DFT results

trigonal Co3Ir2Rh [P3m1]; MACE-MPA-0 (machine-learned potential) (remark: without LO-TO splitting); highest Γ-point phonon frequency 233 cm^-1